Crystal; Functional; Remark; Decadic logarithm of the reaction rate constant in cm³ per molecule per second at 100 °C in the high-pressure limit; Decadic logarithm of the reaction rate constant in cm³ per molecule per second at 200 °C in the high-pressure limit; Decadic logarithm of the reaction rate constant in cm³ per molecule per second at 300 °C in the high-pressure limit; Decadic logarithm of the reaction rate constant in cm³ per molecule per second at 400 °C in the high-pressure limit
gas-phase proton-transfer reaction MoF6 + H2O2 → Mo(OOH)F5 + HF; transition-state theory with Eckart tunneling on ωB97M-V//ωB97X-D3(BJ); this method missed its lab check on rates; -22.3; -20.5; -19.3; -18.5